Computed values

Crystal; Case; Theory; Remark; Ground-state Bader charge of Hf [e]; Bader charge on Hf in the core-hole state, including the charge of the hole [e]
bare (001) surface of monoclinic HfO2; "surface Hf atom (bonded to 6 O; 0.9 Å below the adsorbate-free surface's top heavy atom) beside reacted SiMe3(NHSiMe3) (split into C3H10NSi (on Hf) and C3H9Si (on O)), surface coverage 0.95 nm⁻²"; r2SCAN on r2SCAN+rVV10 geometries; "the surface is metastable, as it has a lower form; other products may be lower"; 2.63; 2.77